Computed values

Compound	Symmetry	Theory	net magnetization [Bohr magnetons per atom]
Ba2CuMn2F14	C2/c	r²SCAN+U	0.26
La(SeO$_3$)$_2$	C2/c, monoclinic	r²SCAN	0.00
ZrTiCr$_4$	F$\bar{4}$3m, cubic	r²SCAN	0.00
Ti$_2$Ta$_6$W	P$\bar{3}$m1, trigonal	r²SCAN	0.00
α-VTeO$_4$	P2$_1$/c, monoclinic	r²SCAN+U+rVV10	0.17
Bi$_2$Cu(SeO$_3$)$_4$	P2$_1$/c, monoclinic	r²SCAN	0.05
Eu$_6$SbO$_{12}$	R$\bar{3}$, rhombohedral	r²SCAN	1.84
SrCu$_2$(SeO$_3$)$_2$Cl$_2$	P2$_1$, monoclinic	r²SCAN+U	0.00
Ba$_2$GdGaS$_5$	P$\bar{1}$, triclinic	r²SCAN+rVV10	0.00
Li$_2$Mn$_3$PuS$_6$	C2/m, monoclinic	r²SCAN	0.00
CoPd12Au3	P4/mmm	r²SCAN	0.34
ScMg$_4$Zr$_2$	I4/mmm, tetragonal	r²SCAN	0.08
RbNi3(CO3)4	R32	r²SCAN+U	0.25
W$_2$Fe$_3$Si	P6$_3$/mmc, hexagonal	r²SCAN	1.22
Ca2Fe(BO3)2	C2/m	r²SCAN+U	0.00
CuN$_4$S$_4$Cl$_2$	Pnma, orthorhombic	r²SCAN+rVV10	0.00
SrNi4In	F-43m	r²SCAN	0.14
CsPbMgCl$_6$	P312, trigonal	r²SCAN+rVV10	0.00
CoCrI6	C2/c	r²SCAN+U+rVV10	0.62
TaMn$_3$Rh$_4$	P4/mmm, tetragonal	r²SCAN	1.77
Co$_2$AlGe	P4/mmm, tetragonal	r²SCAN	0.34
tavorite lithium manganese hydroxyphosphate	-	r²SCAN+U	0.00
Zr$_4$AuZn$_3$	Pmm2, orthorhombic	r²SCAN	0.00
Ag$_2$UV$_2$Se$_6$	C2/m, monoclinic	r²SCAN	0.55
Mg$_3$ZrPt$_4$	P4/mmm, tetragonal	r²SCAN	0.00
LuNi5Sn	Pnma	r²SCAN	0.16
Ni$_3$GeSe$_5$	P2/m, monoclinic	r²SCAN	0.00
Cs2UBr5F	Cm	r²SCAN+U	0.22
PbFe$_3$(CO$_3$)$_4$	C2, monoclinic	r²SCAN+U	0.20
Ag$_3$MoBr$_8$	C222, orthorhombic	r²SCAN+U+rVV10	0.12
ScCo$_2$P$_2$	I4/mmm, tetragonal	r²SCAN	0.00
NbVNi$_4$	C2/m, monoclinic	r²SCAN	0.00